formula & symmetry & system & theory & result \\
\hline
Ag2HgSnSeS3 & Cm, monoclinic & - & HSEsol & net magnetic moment μ 0.0 Bohr magnetons per atom \\
La3Ru2Sn3 & C2/m & (100) surface & RPBE & RPBE-calculated nitrogen adsorption energy ΔE_N* -0.54 eV \\
CoNbO4(010) surface & C2/m, monoclinic & atoms: as cut & band alignment in G0W0 (on r²SCAN's bands) & G0W0 ionization potential 5.44 eV; EA (G0W0) 3.61 eV \\
HgInSbTe & R3m, rhombohedral & - & r²SCAN+rVV10 & crystallographic density Dx 6.74 g/cm³; energy above the lowest-energy combination of other phases 26 meV per atom; cohesive energy 2.37 eV/atom; DOS(EF) 0.00 per eV per atom \\